{"compound": "trigonal Cu2 Mg1 Si2 Sr1", "space_group": "No. 164", "system": "neutral H_i, 24-atom cell, from the pure elements", "method": "HSE06", "remark": "doubtful: it includes the strain energy of another functional's geometry", "energy of formation [eV]": -0.4}
{"compound": "trigonal Co5 Pd1", "space_group": "No. 164", "method": "EAM (force field)", "K0 [GPa]": 183}